Simulation summary

- Pt3PdSe8, 2D form: MS1 electron affinity (EA) 4.6 eV
- Mg3CdO4 in Pmn2_1, No. 31, substitutional Hg on the Cd site, substituted fraction x = 1/4: PET-OMat-S (machine-learned potential) substitution energy E_sub 1.7 eV
- Li2TiN2 in P-3m1, No. 164, (11-20) surface plane, 7.6 Å thick film: GAM electron affinity (EA) 2.7 eV
- V3P in Pm-3n, No. 223, neutral O at an interstitial site, 32-atom simulation cell: LDA (remark: doubtful: the average over energy may be far from the value at the Fermi level itself, and can even change the other way) density of states within about 0.4 eV of the Fermi energy 0.651 states/eV per atom
- Ba3CrN3 in P6_3/m, No. 176, (0001) surface plane, 8.1 Å thick film: r2SCAN density of states within about 0.2 eV of the Fermi energy 0.310 states/eV per atom
- spinel MgV2O4, substitutional Re on the Mg site, substituted fraction x = 1/4: PBEsol (remark: not the ground state) density of states within about 0.4 eV of the Fermi energy 0.706 states/eV per atom, spin polarization near E_F 58.62 %, M_tot per cell 16.89 μB, maximum site-projected spin moment 1.839 μB
- Ti6Ir5 in Cmmm, No. 65, (010) surface plane, 6.3 Å thick film: PBEsol WF 4.5 eV
- Y2VAsO8 in I-4m2, No. 119: HSE06 V/N 13 Å³ per atom
- Ga3N2P in C2, No. 5, (100) surface plane, 5.1 Å thick film: r2SCAN ionization potential (IP) 5.7 eV
- CsCl-type NiMn, substitutional W on the Mn site, with 12.5% tungsten: r2SCAN a-axis lattice constant 2.931 Å, doped-site bond distance d_avg, averaged over the 8 nearest neighbours 2.526 Å, relative change in mean atomic volume 1.192 %
- Mg2Ge in P4/nmm, No. 129, substitutional Pb on the Mg site (12-fold site), substituted fraction x = 1/16: LDA (remark: doubtful: it includes the strain energy of another functional's geometry) substitution energy E_sub 1.2 eV
- La3YPt8 in Cm, No. 8, substitutional Ag on the Pt site (site 1 of 4), substituted fraction x = 1/24: r2SCAN+rVV10 substitution energy E_sub 1.6 eV
- GaAl2P2Sb in Cm, No. 8, (010) surface plane, 6.0 Å thick film: HSE06 mean nearest-neighbour distance 2.394 Å, extent of the slab's atomic coordinates along the surface normal 4.785 Å, min. internuclear distance 2.319 Å
- NbSe2 in P6_3/mmc, No. 194, substitutional Ca on the Nb site (site 2 of 2), substituted fraction x = 1/12: r2SCAN+rVV10 density of states within about 0.4 eV of the Fermi energy 0.543 states/eV per atom
- TaGe2 in P6_222, No. 180, (0001) surface plane, 11.2 Å thick film: r2SCAN mean nearest-neighbour distance 2.586 Å, extent of the slab's atomic coordinates along the surface normal 9.443 Å, min. internuclear distance 2.547 Å
- Ru2CoCuAl4 in P4mm, (110) surface, 10.5 Å film: HSE06 magnetic moment per atom 0.1 μB/atom
- TiV5 in C2/m, No. 12, (110) surface plane, 14.5 Å thick film: r2SCAN+rVV10 WF 3.9 eV
- Ti3WSi8 in C222, No. 21, neutral Si vacancy (next to 5 Si, 4 Ti and 1 W), 24 atoms per supercell, pure elements as reference: GAM defect formation enthalpy ΔH_f 4.9 eV
- RuAl5 in I4/mcm, No. 140, substitutional Pt on the Ru site, substituted fraction x = 1/8: r2SCAN substitution energy E_sub -1.0 eV
- Sc5CoGa4 in P4/mmm, No. 123, (110) surface plane, 4.5 Å thick film: HSE06 (remark: doubtful: it includes the strain energy of another functional's geometry) surface energy σ 1.4 J m⁻²
- Cs2MoOBr5 in I4mm, No. 107, (100) surface plane, 3.7 Å thick film: PET-OMat-S+D3(BJ) (machine-learned potential) surface energy σ 0.2 J m⁻²
- CaLa3Te4 in P6_3/mmc, No. 194, neutral La vacancy (site 2 of 2), 64 atoms per supercell, pure elements as reference: MACE-MPA-0 (machine-learned potential) defect formation enthalpy ΔH_f 1.5 eV
- rock salt TiC in Fm-3m, No. 225, substitutional Ce on the Ti site, substituted fraction x = 1/16: HSE06 substitution energy E_sub 4.2 eV
- Y5InTe4 in I4/m, No. 87, (001) surface plane, 9.1 Å thick film: r2SCAN WF 3.1 eV
- CsNaZnS2, (001)-oriented film, slab thickness of about 8 Å, indexed in the ordered cell, S atoms nearest the surface replaced with O: PBEsol calculated energy band gap 2.0 eV
- KNaCd2Sb2 in P-3m1, No. 164, (11-20) surface plane, 7.2 Å thick film: PBEsol+D3 (remark: doubtful: it includes the strain energy of another functional's geometry) surface energy σ 0.6 J m⁻²
- Mo3Ge2Si4 in I4/mmm, No. 139, (101) surface plane, 9.6 Å thick film: HSE06 (remark: doubtful: it includes the strain energy of another functional's geometry) surface energy σ 2.6 J m⁻²
- Sr3Ni4Sb4 in I-42m, No. 121, neutral Ni vacancy, 33-atom simulation cell: r2SCAN density of states within about 0.4 eV of the Fermi energy 0.630 states/eV per atom
- Sn2Sb2Se5 in P-3m1, No. 164, neutral Sb vacancy, 36 atoms per supercell, pure elements as reference: MACE-MPA-0 (machine-learned potential) (remark: doubtful: it includes the strain energy of another functional's geometry) defect formation enthalpy ΔH_f 0.5 eV
- MnNi3 in P6_3/mmc, No. 194: r2SCAN calculated energy band gap 0.0 eV; vs experiment: MnNi3 (ordered fcc, Pm-3m): band gap 0 eV (metallic, no gap)
- HfIrCoAl in I-4m2: SevenNet-0 (machine-learned potential) polycrystalline longitudinal sound velocity 3.983 km/s, transverse acoustic velocity v_T in polycrystalline form 0.865 km/s, Debye temperature from elastic constants 119.5 K
- W2B3 in Imm2, (010) surface, 12.3 Å film: HISS calculated energy band gap 0.0 eV